Crystal	Space group	Method	Result
Ba2AcSbO6	R-3	r2SCAN meta-GGA	volume 16.8 Å³ per atom
Ti4GeAsN2	P-6m2	r2SCAN meta-GGA	mean Bader basin volume (Ti) 9.2 Å³; mean Bader basin volume (Ge) 21.8 Å³; mean Bader basin volume (As) 20.3 Å³; mean Bader basin volume (N) 11.9 Å³
Tl2Pu2Cl7	Cmmm	r2SCAN+U	magnetisation 0.38 T; spin polarisation at Fermi level 100 %
C8H8AgF3N4O3S	P-1	HSE06 hybrid DFT	computed least direct gap 3.75 eV; computed band gap with spin-orbit coupling 3.66 eV
RbNa2BO3	Pmmn	HSE06 hybrid DFT	computed least direct gap 5.11 eV; computed band gap with spin-orbit coupling 4.85 eV
Nb4Ru5Zn	P4/mmm	r2SCAN meta-GGA	computed band gap 0.00 eV
La2Co4GaGe3	P-4m2	r2SCAN meta-GGA	states at the Fermi level per eV per atom of its element (Ge 4p) 0.31
RuRh2Al3	P4/mmm	r2SCAN meta-GGA	electrons per atom (filled shells, Ru 4d) 7.7; band centre from the Fermi level (filled shells, Ru 4d) -2.22 eV; electrons per atom (filled shells, Rh 4d) 8.5; band centre from the Fermi level (filled shells, Rh 4d) -3.04 eV; electrons per atom (filled shells, Al 3p) 2.0; band centre from the Fermi level (filled shells, Al 3p) -4.16 eV
MoIr3	P6_3/mmc	r2SCAN meta-GGA	mean Bader basin volume (Mo) 11.6 Å³; mean Bader basin volume (Ir) 15.3 Å³
FeCo2Ir	P4/mmm	r2SCAN meta-GGA	nearest neighbours (Co–Ir) 2.52 Å; nearest neighbours (Fe–Co) 2.52 Å
Fe4Ir2GaSi	P-4m2	r2SCAN meta-GGA	permittivity at 633 nm (ε1) -1.0; permittivity at 633 nm (ε2) 32
Ba6PtAgAu2	R3	r2SCAN meta-GGA	states at the Fermi level per eV per atom of its element (Ba 5d) 0.65; states at the Fermi level per eV per atom of its element (Pt 5d) 0.056; states at the Fermi level per eV per atom of its element (Ag 4d) 0.015; states at the Fermi level per eV per atom of its element (Au 5d) 0.020
Li2TiSiO5	P4/nmm	r2SCAN+SOC	valence spin splitting 0.00 meV; valence spin splitting coefficient α 0.00 eV Å; conduction spin splitting 0.00 meV; conduction spin splitting coefficient α 0.00 eV Å
Ti8InSb2	C2/m	r2SCAN meta-GGA	mean Bader charge (Ti) 0.59 e; mean Bader charge (In) -1.43 e; mean Bader charge (Sb) -1.65 e
SO2F2	P41212	r2SCAN+rVV10	mean Bader charge (S) 4.07 e; mean Bader charge (O) -1.33 e; mean Bader charge (F) -0.71 e
Tl4CdF6	R-3c	r2SCAN meta-GGA	field gradient Vzz (Cd) 0.186 ×10²¹ V/m²; field gradient's asymmetry (Cd) 0.00; field gradient Vzz (F) 3.85 ×10²¹ V/m²; field gradient's asymmetry (F) 0.25